First-principles data

| compound | space group | method | rigidity modulus [GPa] | modulus of elasticity [GPa] | experiment |
|---|---|---|---|---|---|
| SrIrO4 | Pbcm | r2SCAN | 66 | 170 | - |
| MoLa2O6 | #148 | r2SCAN | 27 | 72 | - |
| NiMnTi2GeSi | #31 | r2SCAN+rVV10 | 90 | 226 | - |
| Mg2SbI | #122 | r2SCAN+rVV10 | 8 | 22 | - |
| Mn2SiO6 | #12 | r2SCAN+U | 111 | 283 | - |
| ZnGeSb2 | #160 | r2SCAN+rVV10 | 22 | 58 | - |
| Rb3Y2As3O12 | #167 | r2SCAN | 36 | 92 | - |
| alumotantite (aluminum tantalate) | - | r2SCAN | 143 | 363 | - |
| V6Ti5O16 | #166 | r2SCAN+U | 61 | 163 | - |
| Co5O8As | #216 | r2SCAN+U | 57 | 154 | - |
| sodium aluminate | #122 | r2SCAN+rVV10 | 42 | 109 | - |
| PtNi3Si4 | #11 | r2SCAN | 91 | 235 | - |
| Bi2PbAg2Ba2Te4 | #164 | r2SCAN+rVV10 | 14 | 38 | - |
| low-cristobalite AlPO4 | C2221 | r2SCAN | 31 | 51 | AlPO4 (α-quartz type, P3121): shear modulus = 33.02 GPa (298 K, Hill average from single-crystal constants, ultrasonic pulse) |
| Fe6CN3 | P1 | r2SCAN | 53 | 141 | - |
| Ti2NiB3 | R-3m | r2SCAN | 117 | 299 | - |
| Cu2SrO3 | #141 | r2SCAN | 27 | 74 | - |
| Cu7MnTi8 | #99 | r2SCAN | 54 | 143 | - |
| Rh4FeCuLi2O9 | #160 | r2SCAN+U | 54 | 146 | - |
| ZrAuIn | F-43m | r2SCAN | 56 | 145 | - |
| Nb3Cr2O10 | #136 | r2SCAN+U | 112 | 290 | - |
| GaAgTeS | #9 | r2SCAN+rVV10 | 18 | 49 | - |
| RuMnZr4O | #216 | r2SCAN | 73 | 185 | - |
| TiMnGe | P-62m | r2SCAN | 75 | 185 | - |
| Mn2Ba3As2Te2 | #139 | r2SCAN+rVV10 | 24 | 60 | - |
| Ni5Fe5Si6 | #38 | PBEsol | 84 | 220 | - |
| AuCu5Li6As2OCl2 | #123 | r2SCAN | 25.5 | 65.9 | - |
| orthorhombic rubidium ferrite | - | r2SCAN+U | 27 | 69 | - |
| Fe20V3Ta5Lu2 | #119 | PBEsol | 90 | 225 | - |
| iron dioxide | #122 | r2SCAN | 19 | 43 | - |
| AlNi4FeSc2B2 | #127 | r2SCAN | 82 | 213 | - |
| CdSb4Te4 | P-3m1 | r2SCAN+D4 | 16 | 43 | - |